Simulation summary

Ca2CoSbO6 [P21/c, no. 14] / r2SCAN+U / principal EFG component V_zz at the Ca site: -2.32 ×10²¹ V/m² / EFG asymmetry parameter η at the Ca site: 0.12 / absolute value of the nuclear quadrupole coupling constant of calcium: 2.29 MHz / frequency of the uppermost Ca NQR line: 0.490 MHz / principal EFG component V_zz at the Co site: 18.3 ×10²¹ V/m² / EFG asymmetry parameter η at the Co site: 0.09
C15H15MnN5O4 [P-1, no. 2] / r2SCAN+rVV10 / principal EFG component V_zz at the Mn site: -3.92 ×10²¹ V/m² / EFG asymmetry parameter η at the Mn site: 1 / absolute value of the nuclear quadrupole coupling constant of manganese: 31.3 MHz / frequency of the uppermost Mn NQR line: 8.29 MHz
YCl3 [C2/m] / r2SCAN+rVV10 / principal EFG component V_zz at the Y site: 1.69 ×10²¹ V/m² / EFG asymmetry parameter η at the Y site: 0.20
MnNi6Pt12 [R-3] / DFT-r2SCAN / principal EFG component V_zz at the Mn site: -0.40 ×10²¹ V/m² / EFG asymmetry parameter η at the Mn site: 0.00 / absolute value of the nuclear quadrupole coupling constant of manganese: 3.20 MHz / frequency of the uppermost Mn NQR line: 0.959 MHz / principal EFG component V_zz at the Ni site: 2.66 ×10²¹ V/m² / EFG asymmetry parameter η at the Ni site: 0.49
Sc4Rh2CuGa [R-3m, no. 166] / DFT-r2SCAN / principal EFG component V_zz at the Ga site: 0.01 ×10²¹ V/m²
Ac4N2S3 [Pnnm, no. 58] / r2SCAN+rVV10 / principal EFG component V_zz at the N site: 0.87 ×10²¹ V/m² / EFG asymmetry parameter η at the N site: 0.28 / absolute value of the nuclear quadrupole coupling constant of nitrogen: 0.432 MHz / frequency of the uppermost N NQR line: 0.354 MHz
K2Sr2PuO6 [C2/m, no. 12] / r2SCAN+U / principal EFG component V_zz at the K site: -3.17 ×10²¹ V/m² / EFG asymmetry parameter η at the K site: 0.13 / absolute value of the nuclear quadrupole coupling constant of potassium: 4.62 MHz / frequency of the uppermost K NQR line: 2.32 MHz / principal EFG component V_zz at the Sr site: 8.82 ×10²¹ V/m² / EFG asymmetry parameter η at the Sr site: 0.28
C16H14Cl2N2O2 [P-1] / r2SCAN+rVV10 / principal EFG component V_zz at the O site: 13.2 ×10²¹ V/m² / EFG asymmetry parameter η at the O site: 0.44 / absolute value of the nuclear quadrupole coupling constant of oxygen: 8.20 MHz / frequency of the uppermost O NQR line: 2.37 MHz / principal EFG component V_zz at the N site: -7.90 ×10²¹ V/m² / EFG asymmetry parameter η at the N site: 0.67
Cs3Sc2Cl9 [R-3c] / r2SCAN+rVV10 / principal EFG component V_zz at the Cs site: 1.41 ×10²¹ V/m² / EFG asymmetry parameter η at the Cs site: 0.37 / absolute value of the nuclear quadrupole coupling constant of cesium: 0.117 MHz / frequency of the uppermost Cs NQR line: 0.025 MHz / principal EFG component V_zz at the Sc site: 1.06 ×10²¹ V/m² / EFG asymmetry parameter η at the Sc site: 0.00
InSb2Se [R3m, no. 160] / r2SCAN+rVV10 / principal EFG component V_zz at the In site: -1.83 ×10²¹ V/m² / EFG asymmetry parameter η at the In site: 0.00 / absolute value of the nuclear quadrupole coupling constant of indium: 34.2 MHz / frequency of the uppermost In NQR line: 5.70 MHz / principal EFG component V_zz at the Se site: 2.10 ×10²¹ V/m² / EFG asymmetry parameter η at the Se site: 0.00
RbLiSO4 (lithium rubidium sulfate) [P21/c, no. 14] / DFT-r2SCAN / principal EFG component V_zz at the Rb site: -2.53 ×10²¹ V/m² / EFG asymmetry parameter η at the Rb site: 0.77 / absolute value of the nuclear quadrupole coupling constant of rubidium: 8.16 MHz / frequency of the uppermost Rb NQR line: 4.46 MHz / principal EFG component V_zz at the Li site: 0.052 ×10²¹ V/m² / EFG asymmetry parameter η at the Li site: 0.40
La3Mg4Rh4 [Immm, no. 71] / DFT-r2SCAN / principal EFG component V_zz at the Mg site: -0.63 ×10²¹ V/m² / EFG asymmetry parameter η at the Mg site: 0.33 / absolute value of the nuclear quadrupole coupling constant of magnesium: 3.04 MHz / frequency of the uppermost Mg NQR line: 0.892 MHz
SrSi23 [Pm-3n, no. 223] / DFT-r2SCAN / principal EFG component V_zz at the Sr site: 0.00 ×10²¹ V/m²
La2ScZrAs4 [P2/m, no. 10] / DFT-r2SCAN / principal EFG component V_zz at the Sc site: 0.42 ×10²¹ V/m² / EFG asymmetry parameter η at the Sc site: 0.71 / absolute value of the nuclear quadrupole coupling constant of scandium: 2.25 MHz / frequency of the uppermost Sc NQR line: 0.457 MHz / principal EFG component V_zz at the Zr site: 1.25 ×10²¹ V/m² / EFG asymmetry parameter η at the Zr site: 0.40
La2Pt4B [P21/m] / DFT-r2SCAN / principal EFG component V_zz at the B site: -0.74 ×10²¹ V/m² / EFG asymmetry parameter η at the B site: 0.87 / absolute value of the nuclear quadrupole coupling constant of boron: 0.726 MHz / frequency of the uppermost B NQR line: 0.406 MHz
Rb3PbNp3Se8 [R-3m, no. 166] / r2SCAN+rVV10 / principal EFG component V_zz at the Rb site: -4.31 ×10²¹ V/m² / EFG asymmetry parameter η at the Rb site: 0.78 / absolute value of the nuclear quadrupole coupling constant of rubidium: 13.9 MHz / frequency of the uppermost Rb NQR line: 7.63 MHz / principal EFG component V_zz at the Pb site: 1.39 ×10²¹ V/m² / EFG asymmetry parameter η at the Pb site: 0.89